Compound; Symmetry; Theory; Elastic constant C33 [GPa]; Elastic constant C44 [GPa]; Poisson's ratio (Hill average); Longitudinal speed of sound in a polycrystal [km/s]; Transverse speed of sound in a polycrystal [km/s]; Elastic Debye temperature [K]
ordered InP0.5Sb0.5; #166; GGA-PBEsol; 99.52; 35.67; 0.340; 3.829; 1.888; 219.4
chalcopyrite MgSiP2; I-42d; PW91; 76.94; 48.82; 0.295; 7.194; 3.879; 463.1